First-principles data

- unmodified nickel (111), ordered monolayer of the phosphonic acid C11H26NO3P (R-PO(OH)2 → RPO3H* + ½ H2, R = 11-aminoundecyl), grafting density 3.21 molecules/nm², 1 per simulation cell: rev-vdW-DF2 (remark: not checked against measurements; uncertain by about 0.2 μB) spin moment of the ferromagnetic slab after coating minus that before 0.3 μB per molecule
- unmodified cobalt (0001), ordered monolayer of the sulfonic acid C6H6O3S (R-SO3H → RSO3* + ½ H2, R = phenyl), grafting density 3.17 molecules/nm², 1 per simulation cell: BEEF-vdW on rev-vdW-DF2 geometries (remark: not checked against measurements; uncertain by about 0.2 μB) spin moment of the ferromagnetic slab after coating minus that before 0.1 μB per molecule